Computed values

gaseous Ca(acac)2 (acac: acetylacetonato) was studied in PBE0-D3(BJ), where its d_Ca-O (central atom-ligand bond) equals 2.220 Å, its IAO net atomic charge on the central calcium atom equals 1.81 e and its Q_Bader of the central Ca equals 1.67 e.